Computed values

sodium aluminum phosphide Na<sub>3</sub>AlP<sub>2</sub> [C2/c], (001) biaxial strain, ε = -3% | GLLB-SC | harmonic mean of the directional hole effective masses: 1.633 m₀
InAlPAs [Pmm2], uniaxial strain ε = +1% along [001] | DFT (LDA) | calculated bandgap energy: 0.87 eV
cesium oxide Cs<sub>2</sub>O, freestanding sheet | DFT (LDA) | calculated bandgap energy: 0.74 eV
indium gallium antimonide InGa<sub>2</sub>Sb<sub>3</sub> [P3m1] | DFT-PBEsol | average volume per atom: 30.6 Å³ per atom